Computed values

According to PBEsol, a Ru_i center in AlN (aluminum nitride) (charge +2) has a distance from Ru to N (the 3 nearest N) of 2.13 Å, a stretching force constant between Ru and N (the 3 nearest N) of 10.8 eV/Å², a distance from Ru to N (the 4th to 6th nearest N) of 2.20 Å, a stretching force constant between Ru and N (the 4th to 6th nearest N) of 6.6 eV/Å², a distance from Ru to Al (the 3 nearest Al) of 2.23 Å and a stretching force constant between Ru and Al (the 3 nearest Al) of 14.4 eV/Å².